At the r²SCAN on HSE06 geometries level, the Ge_Ga-Mn_Ga complex in gallium nitride (GaN) (charge 0, spin 5/2, about C1 symmetry, nucleus: Ga with 4 N at 1.91 to 1.96 Å, 3.17 Å from the atom with the most spin) (remark: the isotropic part lacks core polarization; in a test radical the isotropic part was over 25% off the all-electron value) shows a Fermi contact term for ⁶⁹Ga of 10.6 MHz and a dipolar hyperfine coupling T(⁶⁹Ga) (A∥ = A_iso + 2T) of 0.59 MHz. According to r²SCAN on r²SCAN+rVV10 geometries, a vacuum-separated Hf₀.₅Zr₀.₅O₂ (010) slab containing 6 cation planes and constructed from the non-centrosymmetric orthorhombic structure (space group Pca2_1) (polar axis c, Hf and Zr in alternate planes, 2×1 cell, bare, doped with 1 Ge for Hf per 53 Å² cell, dopants in the outermost cation layer) (remark: not checked against measurements) has a solution energy (rutile GeO₂ consumed, monoclinic HfO₂ formed) of -0.336 eV per Ge and a change in the vacuum level difference across the slab relative to the undoped slab (surface closer to the dopants minus surface farther away) of -0.24 eV. According to LAK ΔSCF on r²SCAN geometries, a Zn atom (neighbours O at 1.92, 2.00, 2.05 and 2.07 Å; nearest metal Ga at 2.95 Å; 2.9 Å from the defect) at interstitial H (charge +1; as a hydroxyl; nearest metals Zn at 2.5 Å, Ga at 2.6 Å, In at 2.6 Å, Ga at 2.8 Å and Ga at 2.8 Å) in non-crystalline In–Ga–Zn oxide with [In]:[Ga]:[Zn] = 1:4:1 (remark: not checked against measurements; a learned potential made the glass; includes a lasting rearrangement of the glass; without the cell's charged background, about 0.2 eV higher per unit of positive charge) has a ΔE_B(Zn 2p) with respect to the pristine-film Zn average of 0.60 eV. According to r²SCAN + harmonic transition-state theory, a Ga DB backed by three N atoms near the interface of SiO₂ with the polar faces of GaN (0.7 Å into the GaN from interface 1, the Ga face, (0001), of GaN against SiO2, total charge 0, reaction: among the atoms of Ga-F + H2O, a step that breaks Ga-O, Ga-F and O-H and forms Ga-O, Ga-O and F-H) (remark: one path at one site in one model; a more direct path may be much lower; an end point may not be fully relaxed; may include a change elsewhere in the stack; only H's modes are counted, with one too many at the saddle; no tunnelling; not checked against measurements) has a forward kinetic isotope effect, k_H/k_D, at 125 °C of 1.5 and a forward kinetic isotope effect, k_H/k_D, at 400 °C of 1.2. According to RPBE//rev-vdW-DF2, Cu(acac)2* ⟶ Cu(acac)* + acac* over Al-terminated θ-CuAl₂(001) at a precoverage of 1.6 CH₃CH(CH₂)CH₃ nm⁻² (1.83 nm² cell, acac: acetylacetonate) (remark: the surface itself rearranges; a bond is so stretched that an adsorbate may be little more than its pieces; the layer rearranges into a lower form than its reference; an adsorbed state may be short-lived; it may split as it lands; counts from the reactant's rearranged layer) has an activation energy from the adsorbed reactant of 0.05 eV. According to DD-PBE0 on r²SCAN geometries, one excess Y atom in organosilicate low-k dielectric (SiCOH) with 1/4 of bridges as CH₂ (q = +3, midgap Fermi level, mean over the most stable site in each supercell) (remark: not checked against measurements; the glass is a bond-switching model) has a solution energy with a gas-phase Y atom as reference of -2.47 eV. At the DFT-r2SCAN level, an O atom (bonded to 1 In, 2 Ga and 1 Zn at 1.88 to 2.34 Å) in non-crystalline In–Ga–Zn oxide with [In]:[Ga]:[Zn] = 1:2:1 (no defects, quench #8) (remark: such values missed their lab check; a learned potential made the glass) shows a nuclear quadrupole coupling constant C_Q of ¹⁷O of 3.52 MHz and an EFG asymmetry parameter η of 0.83. At the r²SCAN ΔSCF on r²SCAN+rVV10 geometries level, an N atom (bonded to H, C and Si, and to Al of the surface; one of 2 alike) of intact adsorbed SiH2(NHtBu)2 on bare α-Al2O3(0001) (coverage 0.73 per nm²) (remark: not checked against measurements; partly dissociated, with a bond stretched by over 18%; a bond of the surface opens) shows a core-level N 1s binding-energy shift (relative to N bonded to H, C and Si in gaseous SiH2(NHtBu)2) of -0.13 eV. According to PBEsol on r²SCAN geometries, dissolved Re in ZrB2 (P6/mmm) (rich limits set by the pure elements or spontaneous vacancies, ignoring other compounds) (remark: not checked against measurements; may not be converged with the cell's size; this route is in doubt) has an equilibrium E_a for interstitial diffusion from the ground-state site, Zr-rich of 9.94 eV and an equilibrium E_a for interstitial diffusion from the ground-state site, B-rich of 13.19 eV. At the r²SCAN ΔSCF on r²SCAN+rVV10 geometries level, a C atom (in CHO2; bonded to H and 2 O) of reacted HCOOH (split into CHO2 (on In) and H (on O)) on adsorbate-free In₂O₃(111) in the bixbyite structure (θ = 0.56 nm⁻²) (remark: not checked against measurements; other products may be lower; less sure, as electrons probably drifted into a level that the hole pulls down) shows a C 1s binding energy shift vs. gaseous HCOOH (reference C bonded to H and 2 O) of -1.82 eV and a final-state part of the C 1s XPS binding-energy shift relative to C bonded to H and 2 O in isolated HCOOH of -2.09 eV. At the DFT-r2SCAN level, a Ga atom (bonded to 5 O; 2.08 Å from the defect) at an O vacancy with one H 3.9 Å away (charge -1; as H on metal; the missing O was bonded to 2 Ga and 2 Zn; the metals nearest to the vacant site are Ga at 1.4 Å, Ga at 1.7 Å, Ga at 2.1 Å, Ga at 3.0 Å and Ga at 3.6 Å) in amorphous GaZnO_x (Ga/Zn = 5/1) (remark: such values missed their lab check; a learned potential made the glass; metals trap two of the electrons) shows a ⁷¹Ga quadrupolar coupling constant C_Q of -19.1 MHz and an EFG asymmetry parameter η of 0.62. According to DFT-HSE06, the C_O-Mg_Si complex in alpha-quartz silica (P3₂21) (lowest-energy structure taken separately for each charge) (remark: the spin is unsure; the supercell may bias an open shell's anisotropy; depends on the cell's size; its two charges lie on unlike sites or axes; not checked against measurements) has a thermodynamic transition level ε(0/-1) relative to the valence band maximum at a hydrostatic volumetric strain of -1.5% of 5.087 eV, a thermodynamic transition level ε(0/-1) relative to the valence band maximum at a hydrostatic volumetric strain of +1.5% of 5.024 eV, an ε(0/-1) − E_VBM at -2% biaxial (001) strain of 5.100 eV, a CTL (0/-1) from the valence band edge at -1% strain, [100] uniaxial loading, most favourable orientation of 5.077 eV and a CTL (0/-1) from the valence band edge at +1% strain, [100] uniaxial loading, most favourable orientation of 5.047 eV. According to DFT (LDA), wurtzite GaN with Zn on 16.7% of the cation sites and Hf on 16.7% of the cation sites ((0001) film at +2% biaxial strain, one quasi-random Ga32Zn8Hf8N48 cell, uniform polarization reversal through the layered hexagonal structure) (remark: the same calculation in r2SCAN+rVV10 missed its lab check; real films switch at far lower fields) has an E_c (intrinsic, max. path slope, forward) of 24.5 MV/cm and an intrinsic coercive field from the maximum slope of the switching path, backward of 24.4 MV/cm. According to RPBE on r²SCAN geometries, Pd on Os's site in OsAl (Pm-3m) (rich limits set by the pure elements or spontaneous vacancies, ignoring other compounds) (remark: not checked against measurements) has a heat of solution of bulk palladium at the Os-rich limit of -1.11 eV and a heat of solution of bulk palladium at the Al-rich limit of -1.84 eV. At the HSE06-D3(BJ)//r²SCAN+rVV10 level, the reaction Si4H10(g) → Si2H5* + Si2H5* (dissociative adsorption; the two halves go to the two atoms of one dimer) at whichever two nearby dimer atoms give the lowest path (bare Si and bare Si) on 2×1 reconstruction of the clean Si(001) surface (lateral cell area of 2.36 nm²) (remark: r2SCAN+rVV10 missed its lab check on barriers) shows a ΔE‡ (from the adsorbed state) of 0.41 eV, a transition state energy with respect to the isolated reactants of -0.88 eV, a reverse activation barrier E_a(rev) of 2.37 eV and an effective energy barrier (largest climb from any state to any later state on the path) of 0.41 eV. At the HSE06 on r²SCAN geometries level, an O atom (bonded to 2 Ga and 1 Zn; 2.20 Å from the defect) at an O vacancy with one H 4.1 Å away (charge -1; as H on metal; the missing O was bonded to 2 Ga and 1 Zn; the metals nearest to the vacant site are Zn at 1.3 Å, Ga at 1.4 Å, Ga at 2.5 Å, Ga at 3.3 Å and Ga at 3.7 Å) in amorphous GaZnO_x (Ga/Zn = 2/1) (remark: such values missed their lab check; a learned potential made the glass; metals trap two of the electrons; includes a lasting rearrangement of the glass) shows a nuclear quadrupole coupling constant C_Q of ¹⁷O of 4.81 MHz. At the DFT-r2SCAN level, a Sb_Al center in scandium trialuminide (Al₃Sc) (Pm3̄m) shows a Bader charge on Sb of -1.59 e, a local magnetic moment on Sb of 0 Bohr magnetons, a shortest antimony-scandium distance of 2.89 Å and a shortest antimony-aluminum distance of 2.99 Å. At the RPBE//rev-vdW-DF2 level, HCOOH adsorbed on Ru(0001) precovered with 1.3 dmpd per nm² (1.59 nm² cell, dmpd: 2,4-dimethylpentadienyl) (remark: the same calculation in rev-vdW-DF2 missed its lab check on clean surfaces; the clean surface's cell may differ in width) shows a change in adsorption energy relative to the clean surface (positive = weaker binding) of 0.09 eV. At the LAK on r²SCAN geometries level, an In atom (bonded to 5 O; 3.82 Å from the defect) at an O vacancy holding one H (charge +1; as H on metal; the missing O was bonded to 2 In and 1 Ga; nearest metals Ga at 1.8 Å, In at 2.2 Å, In at 2.3 Å, In at 3.6 Å and Ga at 3.7 Å) in amorphous In-Ga-Zn oxide (In:Ga:Zn = 3:2:1) (remark: such values missed their lab check, which had only other elements; a learned potential made the glass) shows a ¹¹⁵In quadrupolar coupling constant C_Q of 253 MHz. At the PBEsol on r²SCAN+rVV10 geometries level, a free-standing (10-10) film of 10 cation layers cut from α (corundum, R-3c) Ga2O3 (indexed on a 5.0 × 5.0 × 13.4 Å cell, with 3 H2O taken up on each face per 67 Å² cell) (remark: the same calculation in r2SCAN+rVV10 missed its lab check) shows a γ_surf (mean of both faces, relative to the crystal and free H2O at 0 K) of 0.4 J m-2 and an adsorption energy per H₂O relative to the bare film (negative if favorable) of -1.653 eV. According to rev-vdW-DF2, the reaction RuCl2(CO)3* → RuCl(CO)3* + Cl* on Ru/Si-terminated CsCl-type RuSi(110) precovered with 3.1 N(CH3)2 per nm² (0.97 nm² cell) (remark: the barrier may be too high, as the path starts above the reactants' lowest state; the surface itself rearranges) has a r(Ru···Cl) of the scissile bond in the transition structure of 3.03 Å, a magnitude of the imaginary vibrational wavenumber at the saddle point, slab kept rigid of 63 cm-1, a net Bader charge of the adsorbate at the transition state of -1.51 e and an E_ZPE(TS) − E_ZPE(IS) of -0.01 eV. According to DFT-r2SCAN, an In atom (bonded to 6 O; 3.44 Å from the defect) at an O vacancy holding one H (charge +1; as H on metal; the missing O was bonded to 1 In and 2 Ga; nearest metals Ga at 1.9 Å, Ga at 2.2 Å, In at 2.8 Å, In at 3.4 Å and In at 3.5 Å) in non-crystalline In–Ga–Zn oxide with [In]:[Ga]:[Zn] = 3:1:1 (remark: such values missed their lab check, which had only other elements; a learned potential made the glass) has a ¹¹⁵In quadrupolar coupling constant C_Q of -296 MHz and an EFG asymmetry parameter η of 0.32. According to ωB97X-D3(BJ), the transition state for the gas-phase silylation reaction In(CH₃)₃ + Si₂Cl₆ → In(SiCl₃)(CH₃)₂ + SiCl₃CH₃ (singlet channel, step 2 out of 2) has an absolute value of the imaginary frequency of 63 cm-1, an In–Cl bond length (additional bond between the reactants) of 2.56 Å, an In-Cl MBO (additional reactant–reactant bond) of 0.45 and a Hirshfeld partial charge summed over the first reactant's atoms of 0.34 e. At the optB88-vdW//rev-vdW-DF2 level, SiCl₂CH₂CHCH₂* dissociation to CH₂CHCH₂* and SiCl₂* on the mixed Ni/Si termination of NiSi(010) (b < a < c setting) (remark: the same calculation in rev-vdW-DF2 missed its lab check; the saddle has no imaginary mode on a rigid slab) shows an activation energy from the adsorbed reactant of 1.19 eV.